First-principles data

At the r2SCAN molecular dynamics level, a recoiling As atom in GaAs [F-43m] (bonded to 4 Ga, 144-atom cell at 0 K, kicked about 3° off [111], 68° from pointing at a bonded neighbour, on a line that passes 2.1 Å from the Ga atom 4.2 Å ahead, one trajectory after a recoil of 11.9 eV) shows a distance of the struck atom from its site (at 680.11 fs) of 4.56 Å.

According to TASK on r2SCAN geometries, 4.5×10²⁰ cm⁻³ Sb-doped SiC (polytype 3C, F-43m, C-site dopant fraction 0.926%) (periodic array of neutral dopants, at the undoped r2SCAN lattice, no spin-orbit coupling) (remark: not checked against measurements) has a shift of the valence band edge on doping (aligned at the host's cores) of 0.172 eV, a spectral weight kept by the valence band edge of 52 %, a share of the valence band edge on Sb of 18 %, a shift of the conduction band edge on doping (aligned at the host's cores) of -0.060 eV, a spectral weight kept by the conduction band edge of 98 % and a share of the conduction band edge on Sb of 1.7 %.

According to r2SCAN+rVV10, the reaction SiH3CH3(g) → SiH2CH3* + H* (dissociative adsorption; SiH2CH3 goes to the C atom and H to the Si atom) at an atom of a step's edge and the lower terrace's nearest (bare Si and bare C) on 4H-SiC(000-1) with bilayer-height steps and H termination away from the reaction site (2.62 nm² cell) (remark: the saddle may be that of another motion) has a zero-point correction to the activation barrier (from the adsorbed state) of -0.01 eV and a zero-point correction to the transition-state energy (relative to the separated reactants) of 0.04 eV.

According to r2SCAN+SOC + Boltzmann transport with a constant mean free path, CsCl-type YCd (r2SCAN structure) (remark: the same calculation in r2SCAN missed its lab check) has an apparent carrier density from the size of the mean Hall coefficient at 295 K of 4.19 ×10²² cm⁻³ and a Hall mobility at 295 K per nm of mean free path of 1.13 cm²/(V s).

According to HSE, O_i in amorphous InGaZnO₄ with a low mass density of 5.53 g/cm³ (at a site where it rests at charge 0 as a peroxide ion, with O bonded to Zn at 2.09 Å, In at 2.12 Å, and O bonded to Zn at 2.14 Å, In at 2.15 Å) (remark: a learned potential made the glass; not checked against measurements, and a related check on crystals missed; the RPA puts such levels lower in energy; one site in one model) has a transition level below conduction band (0/-2) of 1.43 eV.

At the GGA-PBEsol level, HfO₂:Al,Gd (P21/c monoclinic), Al on 3.12% and Gd on 3.12% of cation sites, compensating vacancies on 1.56% of O sites (stress-free, one quasi-random Hf30AlGdO63 cell) (remark: not checked against measurements; 4f levels left out) shows a calculated band gap (counting any defect levels) of 3.92 eV.

At the r2SCAN+rVV10 level, the Ir(111)/double-layer graphene coincidence interface containing O (one solute atom per 0.83 nm², matched at 13:16 surface cells, rotated by 13.9°, graphene strained by -0.5% and -0.5%) (remark: the same calculation in r2SCAN missed its lab check; an idealized interface, with no sites tried inside the graphene) shows a Rice-Wang change in the work of separation per solute atom (negative if embrittling) (solute on the Ir fracture surface) of -0.25 eV and a change in the work of separation per area (solute on the Ir fracture surface) of -0.05 J/m².

At the optB88-vdW//rev-vdW-DF2 level, the surface reaction TiCl₄(ads) + H(ads) → TiCl₃(ads) + HCl(ads) on γ-TiAl(110), Al-terminated (remark: this method puts whole depositions too far uphill) shows a reaction energy (each species adsorbed separately) of 2.16 eV.

According to DD-RSH-CAM, Sn on B's site in h-BN [P63/mmc] (remark: this method missed its lab check) has a highest stable charge of 1 e and a lowest stable charge of -1 e.

According to HSE, As on O's site in monoclinic HfO2 [P21/c] (charge +2, spin 1/2, on the O site with 3 Hf at a mean 2.08 Å, about C1 symmetry, nucleus: O with 4 Hf at 2.13 to 2.28 Å, 2.79 Å from the atom with the most spin) (remark: this charge is never the stable one) has a principal ¹⁷O hyperfine value (smallest in size) of -13.4 MHz, a principal ¹⁷O hyperfine value (middle in size) of -13.6 MHz, a principal ¹⁷O hyperfine value (largest in size) of -32.2 MHz and a core-polarization part of the isotropic ¹⁷O hyperfine coupling of 4.84 MHz.

At the B3LYP-D4/C-PCM level, the second transition state in the aqueous cleavage of the Si-N bond of Si(NH2)(OH)2-N(SiH3)2 (a cluster model of silicon nitride) by F⁻ (3 further explicit waters, etchant at 1 mol/L, associative path; at this point: Si-N breaks) shows a Si-N distance (bond to the leaving group) of 2.466 Å and a magnitude of the imaginary frequency of 162 cm-1.

At the r2SCAN+rVV10//rev-vdW-DF2 level, SiF₄/CoSi(100) with mixed Co/Si termination (remark: the same calculation in rev-vdW-DF2 missed its lab check on binding energies; the slab's lower magnetic state isn't used) shows a harmonic free energy of adsorption at 10 Pa (200 °C) of 0.75 eV, a harmonic free energy of adsorption at 10 Pa (300 °C) of 0.95 eV and a harmonic free energy of adsorption at 10 Pa (400 °C) of 1.16 eV.

According to r²SCAN, wurtzite GaN with Li on 4.17% of the cation sites and Hf on 8.33% of the cation sites (stress-free, one quasi-random Ga42Hf4Li2N48 cell) (remark: not checked against measurements) has a static permittivity perpendicular to c (at fixed strain) of 10.04 and a static permittivity along c (at fixed strain) of 11.47.

According to r2SCAN+rVV10, a free-standing (001) film of 6 cation layers cut from polar orthorhombic (Pca21) ZrO2 (polar axis c, with 2 × (O replaced by NH) on each face per 27 Å² cell, faces named by its polarization as cut) (remark: not checked against measurements; the film left that phase as it relaxed, and what it became depends on the search) has a mean bond length of N bound to 4 cations (at the polarization's negative face) of 2.20 Å, a mean Bader charge of N bound to 4 cations (at the polarization's negative face) of -1.69 e, a mean bond length of NH2 bound to 2 cations (at the polarization's negative face) of 2.36 Å, a mean Bader charge of NH2 bound to 2 cations (at the polarization's negative face) of -0.68 e, a mean bond length of O bound to 2 cations (at the polarization's negative face) of 2.03 Å and a mean Bader charge of O bound to 2 cations (at the polarization's negative face) of -1.29 e.

At the r²SCAN level, the F–N complex (Fᵢ–N(Ge)) in Ge (at the measured lattice, charge 0) shows a Bader charge of Ge (one atom 2.0 Å from the defect's centre) of 0.57 e, a Bader charge of Ge (one atom 2.2 Å from the defect's centre) of 0.52 e, a Bader charge of Ge (one atom 2.3 Å from the defect's centre) of 0.51 e, a Bader charge of Ge (one atom 3.0 Å from the defect's centre) of 0.52 e, a Bader charge of Ge (one atom 3.6 Å from the defect's centre) of 0.01 e and a Bader charge of Ge (one atom 3.7 Å from the defect's centre) of 0.01 e.

According to ωB97M-V//r2SCAN+rVV10, MeSH adsorbed on β-Si3N4(0001) with 6.0 NH2 and 6.0 NH per nm² (coverage 0.67 per nm², intact) (remark: not checked against measurements) has an adsorption energy (negative if bound) of -0.38 eV.